Simulation summary

1. O-terminated TiN(111) with 1 ML O on the sites of the next N layer and H on 1/3 of the O atoms, reaction O-H* + Ru(tmm)(CO)3 → O-Ru(CO)3(tmm·H)* (Ru(tmm)(CO)3 = tricarbonyl(trimethylenemethane)ruthenium) at a full inhibitor layer of trimethoxy(propyl)silane (bound by Si(nPr)(OMe)3 + H* → SiC5H13O2* + CH4O; 1.8 per nm²), less one molecule per cell,, surface cell area 1.62 nm², p = 10 Pa: transition-state theory on r2SCAN+rVV10 (remark: not checked against measurements; from a constrained structure, not a true saddle; with estimated vibrations) E_a(from adsorbed state, 250 °C) in the Arrhenius rate law 0.39 eV, log₁₀ of the Arrhenius prefactor for the surface reaction starting from the adsorbed state, in s⁻¹, at 250 °C 13.3, log10 of the first-order rate constant for reaction of the adsorbed species, in s⁻¹, at 250 °C 9.5, log10 of the back-reaction rate constant in s⁻¹ at 250 °C 10.8, lg(r_f / s⁻¹) per site, reverse reaction excluded, T = 250 °C 3.0
2. the reaction Ru(C2H5)Cp(CO)2(g) + 16 O3(g) → Ru(s) + 9 CO2(g) + 5 H2(g) + 16 O2(g): r2SCAN+rVV10//rev-vdW-DF2 (remark: this method missed its lab check, putting depositions too far uphill) electronic contribution to the reaction energy -60.24 eV, free energy of reaction, ΔG_r, at 200 °C and a partial pressure of 1 bar for each gas -69.05 eV, free energy of reaction, ΔG_r, at 300 °C and a partial pressure of 1 bar for each gas -70.77 eV, free energy of reaction, ΔG_r, at 400 °C and a partial pressure of 1 bar for each gas -72.46 eV
3. Na3B20 (Cmmm), r2SCAN-optimized geometry with lattice parameters c < a < b: r2SCAN ρλ along the a axis at constant λ 22.8 ×10⁻¹⁶ Ω m², ρ₀λ product along b (constant mean free path approximation) 63.8 ×10⁻¹⁶ Ω m², product of bulk resistivity and electron mean free path for current along c, with constant mean free path 44.9 ×10⁻¹⁶ Ω m², ratio λ/⟨σ⟩ of mean free path to direction-averaged conductivity (constant λ) 36.7 ×10⁻¹⁶ Ω m²
4. MoSi2 (I4/mmm), free-standing 1.81 nm thick (110) film, 8 atomic layers, with 5.6 N atoms/nm² adsorbed in an ordered layer on the top face: r2SCAN relaxed interlayer spacing d_1,2 (layers numbered from the top) 2.218 Å, relaxed interlayer spacing d_2,3 (layers numbered from the top) 2.274 Å, relaxed interlayer spacing d_3,4 (layers numbered from the top) 2.265 Å
5. Sr3Ge2N2 (P21/m), structure optimized with r2SCAN, axes chosen so that c > a > b: PBEsol + Boltzmann transport with a constant mean free path (remark: the same calculation in r2SCAN missed its lab check; so anisotropic that a polycrystal's value can lie far from the mean; numerically unsure, as it hardly conducts in one direction) direction-averaged ordinary low-field Hall coefficient R_H at 295 K (negative for electrons) 1.83 ×10⁻¹⁰ m³/C
6. 2H-phase WSe2 (P63/mmc) with 3.12% Nb-for-W substitution (dopant concentration 5.0×10²⁰ cm⁻³), layered bulk crystal, periodic neutral dopants, pristine r2SCAN+rVV10 cell, no SOC: TASK on r2SCAN+rVV10 geometries (remark: not checked against measurements) band velocity at E_F normalised to the undoped value after correction for band folding by the dopant array 0.98, retained spectral weight (unfolded band, Fermi surface) 79 %, Nb band character at E_F 6.5 %, wavefunction weight of the undoped band on the replaced atom at k_F 2.3 %
7. pair of bare Ru(0001) and, as its reference, amorphous HfO2 with 6.7 OH/nm², initial uptake of (cyclopentadienyl)tris(dimethylamido)hafnium after the inhibitor benzaldehyde (100 Pa; a full layer wherever it stays), precursor pressure of 10 Pa: transition-state theory on rev-vdW-DF2//r2SCAN+rVV10 (no better than guessing on published processes) (remark: this method missed its lab check on sticking probabilities; first steps on ideal surfaces, not a film's selectivity; one patch of a glass that a learned potential made; this approach missed its lab check on selectivity; uptake on Ru(0001) may be too high) log10 uptake rate on Ru(0001) minus log10 uptake rate on HfO2 at 150 °C -14.4, log10 uptake rate on Ru(0001) minus log10 uptake rate on HfO2 at 250 °C -13.7, log10 uptake rate on Ru(0001) minus log10 uptake rate on HfO2 at 350 °C -12.9
8. La2Rh2Cd (P4/mbm), relaxed using the r2SCAN functional: r2SCAN with spin–orbit coupling + Boltzmann transport with a constant mean free path (remark: not checked against measurements) three-axis-averaged transverse orbital Δρ/ρ(0) at Bℓ = 100 T nm (ℓ the mean free path) 2.5 %, three-axis-averaged transverse orbital Δρ/ρ(0) at Bℓ = 1000 T nm (ℓ the mean free path) 63 %, three-axis-averaged longitudinal orbital magnetoresistance at Bλ = 100 T·nm 0.79 %, three-axis-averaged longitudinal orbital magnetoresistance at Bλ = 1000 T·nm 18 %